{"formula": "SrCaCu2", "sg": "R3m", "xc": "r²SCAN+rVV10", "remark": "metallic, and in good metals electrons carry most of the heat", "bulk over shear modulus": 2.28, "longitudinal sound speed [km/s]": 3.52, "transverse sound speed [km/s]": 1.85, "mean sound speed [km/s]": 2.07, "Debye temperature [K]": 202, "minimum lattice thermal conductivity [W/(m K)]": 0.43}
{"formula": "Ta3Mo4", "sg": "R-3m, rhombohedral", "xc": "r2SCAN", "colour CIELAB (L*)": 80, "colour CIELAB (a*)": 1, "colour CIELAB (b*)": 2, "colour CIELAB (C*)": 2}
{"formula": "FrH2AsO4", "sg": "Fdd2, orthorhombic", "xc": "r2SCAN", "field gradient Vzz (As) [×10²¹ V/m²]": -9.72, "field gradient's asymmetry (As)": 0.58, "quadrupole coupling size (As) [MHz]": 73.1, "highest NQR line (As) [MHz]": 38.5}
{"formula": "GdSbAt6", "sg": "C2, monoclinic", "xc": "r²SCAN+rVV10", "quadrupole coupling size (Sb) [MHz]": 20.3, "highest NQR line (Sb) [MHz]": 5.93}
{"formula": "RbKCoBr4", "sg": "P2_1/m, monoclinic", "xc": "HSE06", "calculated band gap [eV]": 4.24}
{"formula": "VIr2Zn2", "sg": "Cmmm, orthorhombic", "xc": "r2SCAN", "field gradient Vzz (V) [×10²¹ V/m²]": 0.96, "field gradient's asymmetry (V)": 0.46, "quadrupole coupling size (V) [MHz]": 1.21, "highest NQR line (V) [MHz]": 0.253, "field gradient Vzz (Zn) [×10²¹ V/m²]": 1.27, "field gradient's asymmetry (Zn)": 0.61}
{"formula": "BaLaRh", "sg": "R-3m, rhombohedral", "xc": "r²SCAN+rVV10", "wavelength (dip in reflectance) [nm]": 600, "reflectance (dip in reflectance) [%]": 43}
{"formula": "Sc3MgNi4", "sg": "R-3m", "xc": "r2SCAN", "permittivity at 633 nm (ε1)": -2.9, "permittivity at 633 nm (ε2)": 7.9}
{"formula": "Si6O7Cl10", "sg": "P2_1/m, monoclinic", "xc": "HSE06", "calculated least direct gap [eV]": 7.18, "calculated band gap with spin-orbit coupling [eV]": 7.07}
{"formula": "Ca3Ir4Si4", "sg": "I-43m, cubic", "xc": "r2SCAN", "permittivity at 633 nm (ε1)": -0.80, "permittivity at 633 nm (ε2)": 8.9}
{"formula": "Ca2Pt4Zn3In", "sg": "P-4m2, tetragonal", "xc": "r2SCAN", "nearest neighbours (Pt–Zn) [Å]": 2.46, "nearest neighbours (Pt–In) [Å]": 2.65, "nearest neighbours (Ca–Zn) [Å]": 3.17}
{"formula": "C11H9F2NO3", "sg": "P2_1, monoclinic", "xc": "r²SCAN+rVV10 shifted to the HSE06 gap", "refractive index at 589 nm (at 37° from a)": 1.62, "refractive index at 589 nm (along b)": 1.72, "refractive index at 589 nm (at 27° from c)": 1.74}
{"formula": "LaRh3Bi", "sg": "Imma, orthorhombic", "xc": "r2SCAN", "quadrupole coupling size (Bi) [MHz]": 499, "highest NQR line (Bi) [MHz]": 83.1}
{"formula": "Sc2Ni6C", "sg": "P4/mmm, tetragonal", "xc": "r2SCAN", "unscreened plasma energy of free electrons [eV]": 2.81, "least unscreened plasma energy over polarisations [eV]": 2.16, "lowest plasmon [eV]": 10.84, "plasmonic quality −ε1/ε2 at 633 nm": 0.22, "sunlight absorbed by an opaque piece [%]": 44, "daylight through a 10 nm film [%]": 24}
{"formula": "FeAsO", "sg": "P2_1/c, monoclinic", "xc": "r2SCAN", "net moment [μB/atom]": 0.00}
{"formula": "LaNiRhSnSb", "sg": "P4/nmm", "xc": "r2SCAN", "wavelength (dip in reflectance) [nm]": 430, "reflectance (dip in reflectance) [%]": 40}